Crystal  Space group  Theory  Result
sodium bismuth disulfide  I4₁/amd  PBE  net spin moment 0.00 μB/atom
Cs2BeHBr3  Pnma  HSE06+D3  atomic volume 30.8 Å^3/atom
CaEuSi₂N₄  I4̄  r²SCAN  crystallographic density D_x 5.06 g/cm³; crystal binding energy relative to isolated atoms 5.47 eV atom⁻¹
YNpN2  P4/nmm  r²SCAN  formation enthalpy -1.75 eV atom⁻¹